MoP [P-6m2], unsupported (0001) film with a thickness of 0.8 nm, made, 5 atomic layers thick, Mo-terminated top and bottom, top side covered with 5.5 ordered F adatoms per nm², current in the [11-20] direction at 300 K
functional: PBEsol on rescaled r2SCAN geometries
remark: not checked against measurements; for the clean film: functionals differ widely on its moments
ballistic conductance ratio G/G_clean (same crystallographic direction): 0.660